Calculations on a CdZn<sub>4</sub>SSe<sub>4</sub>(1 0 0) slab (Imm2) (4.0-Å-thick slab) with RPBE (remark: doubtful: it includes the strain energy of another functional's geometry) yield a surface energy per unit area of 0.21 J/m^2.